Computed values

| Crystal | Space group | Method | Remark | Result |
|---|---|---|---|---|
| LaYSbP | R3m | hybrid DFT (HSE06) | without LO-TO splitting | top optical phonon 235 cm-1 |
| ZrFePd2 | I4/mmm | r2SCAN-L | - | calculated band gap 0.00 eV |
| MnCoSn | I4mm | DFT (PBEsol) | without LO-TO splitting | top optical phonon 249 cm-1 |
| W4PtGaS8 | F-43m | hybrid DFT (HSE06) | - | lowest optical phonon at the zone centre (negative if imaginary) 73.45 cm⁻¹ |